Simulation summary

Crystal	Symmetry	System	Functional	Remark	Result
SrHfPt2	P4/mmm	-	r²SCAN	-	density 12.73 g/cc; average nearest-neighbor distance 2.925 Å; length of lattice vector a 3.382 Å; cell parameter along the c axis 7.484 Å; ⟨d⟩ from the Pt site to its 5 NNs 2.816 Å
In4BAs3Sb2	Cm	-	DFT-LDA	-	N(E) within ~0.2 eV of EF 0.075 states/eV per atom
CsLuSSe	R3m	-	PET-OMAD-S (machine-learned potential)	-	softest optical mode frequency at q = 0 (negative if unstable) 55.69 1/cm; Tr(κL)/3 at room temperature 2.536 W/m-K; lattice contribution to the thermal conductivity normal to the c axis at room temperature 2.815 W/m-K; lattice contribution to the c-axis thermal conductivity at room temperature 1.979 W/m-K; average κL at room temperature (isotopically pure) 2.542 W/m-K
KLiPdF6	P312	-	SevenNet-0 (machine-learned potential)	-	softest optical mode frequency at q = 0 (negative if unstable) 82.68 1/cm
Hg3Te2I2	I2_13	-	r²SCAN	without LO-TO splitting	ω_max(Γ) 175 1/cm
MgCo2P2	I4/mmm	-	PBEsol+DMFT	-	calculated band gap 0.00 eV
K2CoF2Br2	C2/m	+2% equibiaxial strain in (001), other strain components zero	HSE	without LO-TO splitting	ω_max(Γ) 456 1/cm
KH2SI	Pmma	-	GGA-PBEsol	-	calculated band gap 3.91 eV